{"formula": "amorphous InGaZnO4 with a surface OH density of 6.9 nm⁻²", "case": "surface O atom (bonded to Zn and Ga, and to C of the adsorbate; 0.4 Å below the adsorbate-free surface's top heavy atom) beside intact adsorbed hexafluoroacetylacetone (enol), at a coverage of 0.86/nm²", "xc": "r2SCAN ΔSCF on r2SCAN+rVV10 geometries", "remark": "its lab check passed, but had no case like this; one small patch, and a learned potential made the glass; the surface is metastable, as it has a lower form; at best metastable, as a reacted form is lower; a bond of the surface opens", "O 1s BE (vs. E_vac of the adsorbate-free surface, one-point calibration to experiment) [eV]": 536.62, "oxygen 1s core-electron binding energy shift (ΔCEBE) from the same level in the substrate [eV]": 2.07, "O 1s core-level shift excluding final-state screening, relative to the same line of the substrate [eV]": 1.18, "core-hole screening contribution to the O 1s BE shift relative to the substrate signal [eV]": 0.89}
{"formula": "α-cristobalite SiO2(101) with 4.9 single silanols per nm²", "case": "Si atom (bonded to 2 H, and to O of the surface) of intact adsorbed SiH2, coverage 0.61 per nm²", "xc": "r2SCAN+rVV10", "remark": "at best metastable, as a reacted form is lower", "bond length d(Si-H) [Å]": 1.51, "distance from adsorbate Si to the bonded surface O atom [Å]": 1.97, "vertical distance above the highest heavy atom of the adsorbate-free surface [Å]": 1.0}